Computed values

HSE run on 2H-MoS2 (space group P63/mmc), Se on S's site next to a vacancy of Mo finished: (-/0) defect level above the top of the valence band = 0.26 eV, (-/0) defect level below the bottom of the conduction band = 1.18 eV, (2-/-) defect level above the top of the valence band = 0.79 eV, (2-/-) defect level below the bottom of the conduction band = 0.65 eV
r²SCAN with HSE06 band edges run on BiCuOSe (space group P4/nmm), Cu on Bi's site (remark: further charges may be stable) finished: number of singly occupied orbitals in the -1 charge state = 1, number of singly occupied orbitals in the -2 charge state = 0.00
r²SCAN run on Sr3Sc2O6 (space group I4/mmm), neutral Sc vacancy, Sc-rich finished: ΔE_f without atomic relaxation = 14.91 eV
HSE run on baddeleyite (zirconia), F_O-H_i complex finished: metastable (+/2+) defect level above the top of the valence band = 4.84 eV, metastable (+/2+) defect level below the bottom of the conduction band = 0.37 eV, metastable (0/+) defect level above the top of the valence band = 2.70 eV, metastable (0/+) defect level below the bottom of the conduction band = 2.51 eV
HSE run on α-alumina, N_O-V_Al complex (remark: N_O–v_Al(+1) can rearrange into a lower defect; N_O–v_Al can rearrange into a lower defect) finished: net spin magnetic moment m_s at defect charge +1 = 1 μB
r²SCAN with HSE06 band edges run on magnesium metasilicate (space group Pbca), point defect V_Mg, site 8c at 0.14 0.12 0.51 finished: ZPL position for electron capture by a center of charge -1 = 3.84 eV, Franck-Condon shift d_FC for capture of an electron by a center of charge -1 = 1.45 eV, mean phonon energy ħω for electron capture at q = -1 = 87 meV, lower bound on the electron–phonon coupling strength (Huang–Rhys S) for electron capture at defect charge -1 = 16.6, classical barrier for nonradiative electron capture in the -1 charge state = 0.98 eV, emission peak energy for radiative electron capture in charge state -1 = 2.39 eV
r²SCAN run on (1 0 0)-oriented HgEu surface (space group Pm-3m), outermost layer half a plane of Hg, subsurface Eu finished: work function Φ = 3.53 eV
r²SCAN+rVV10 run on chalcopyrite ZnGeSb2 (space group I-42d), (101) surface, ending in half a plane of Sb over Zn, Sb and Ge, from the bulk band edges finished: CBM depth below vacuum = 4.01 eV
r²SCAN+rVV10 run on platinum diselenide (space group R-3m) finished: computed min. direct gap (incl. SOC) = 0.68 eV
PBE0 run on HfZrO4 (space group Pc), Al on Hf's site next to Si on Hf's site, an ordered alloy finished: (-/0) defect level above the top of the valence band = 1.37 eV
HSE run on ZrS3 (space group P21/m), N on S's site, site 2e at 0.63 0.25 0.83 finished: (+/2+) defect level above the top of the valence band = 0.17 eV, (+/2+) defect level below the bottom of the conduction band = 1.81 eV, (0/+) defect level above the top of the valence band = 0.67 eV, (0/+) defect level below the bottom of the conduction band = 1.31 eV, (-/0) defect level above the top of the valence band = 1.31 eV, (-/0) defect level below the bottom of the conduction band = 0.67 eV
r²SCAN with HSE06 band edges run on β-silicon nitride, point defect Sb_Si, in the growth that favours it most finished: E_f(q = +1, E_F = E_VBM) = 2.32 eV, E_f(q = 0, E_F = E_VBM) = 5.67 eV, E_f(q = -1, E_F = E_VBM) = 8.05 eV, E_f(q = -2, E_F = E_VBM) = 13.12 eV, E_f(q = -3, E_F = E_VBM) = 18.34 eV